r²SCAN gives (NH₄)₂C₂O₄·H₂O (P2₁2₁2) a bulk elastic modulus of 29 GPa.